LDA gives an aluminum atom occupying a tin lattice site (Al_Sn) in tin(II) selenide (SnSe) [No. 87] (sublattice concentration 1/12) (remark: doubtful: it includes the strain energy of another functional's geometry) a substitution energy E_sub of -0.4 eV.
HSE predicts that AuIn8Bi2 [No. 12] (remark: doubtful: it includes the strain energy of another functional's geometry) has a formation enthalpy of 0.0 eV per atom.
r²SCAN gives Pd13Ag3 [Amm2] a lattice parameter a of 7.860 angstrom, a cell parameter along the b axis of 7.957 angstrom and a c-axis lattice parameter of 7.844 angstrom.
HSE gives Sr2GeAs2 [No. 14] a calculated electronic band gap of 1.0 eV.
r²SCAN+D3(BJ)-ATM gives the (100) surface of B2NP [Pmn21] (4.3 Å film) an electron affinity χ of 5.0 eV.
GGA-PBEsol gives a neutral lithium interstitial defect (Li_i) in SnSi5 [No. 36] (36 atoms/cell) an electronic DOS in a window of about ±0.4 eV centered on the Fermi energy of 0.173 states/eV per atom.
PET-OMAD-S+D3(BJ) (machine-learned potential) gives HfPt2S6 [No. 148] (remark: doubtful: it relaxed to a cell whose proportions differ from the given one's by over 8%; without LO-TO splitting) a highest optical phonon frequency at Γ of 346 cm^-1.
GGA-PBEsol gives a cadmium atom occupying a gallium lattice site (Cd_Ga) (2-fold site) in ScNiGa4 [No. 11] (sublattice concentration 1/16) an electronic DOS in a window of about ±0.4 eV centered on the Fermi energy of 0.321 states/eV per atom.